FeCoGe4 (space group Cmmm, orthorhombic), (110) slab, outermost layer Ge, subsurface Co and, on the other side, outermost layer Ge, subsurface Fe
functional: r2SCAN
mean surface energy: 1.44 J/m²
mean tensile surface stress averaged over directions: 1.2 N/m